Computed values

Task: estimate the r²SCAN result for N on O's site next to a vacancy of O in monoclinic HfO2 in P21/c (in the lowest form on its migration path) (remark: a rival form or path lies close; not checked against measurements).
Answer: lowest eigenvalue of the elastic dipole tensor in charge state -1, with the Fermi level at the VBM (positive for lattice expansion) -1.5 eV, middle eigenvalue of the elastic dipole tensor, charge state -1, EF at the valence band maximum (positive for lattice expansion) -0.5 eV and maximum principal elastic dipole, charge -1, EF − E_VBM = 0 (positive for expansion) 4.8 eV

Task: estimate the r²SCAN result for a zinc substitutional on silicon in 4H-SiC (energetically preferred configuration in each charge state) (remark: not checked against measurements).
Answer: lowest eigenvalue of the elastic dipole tensor in charge state -1, with the Fermi level at the VBM (positive for lattice expansion) 1.0 eV, middle eigenvalue of the elastic dipole tensor, charge state -1, EF at the valence band maximum (positive for lattice expansion) 7.8 eV and maximum principal elastic dipole, charge -1, EF − E_VBM = 0 (positive for expansion) 12.4 eV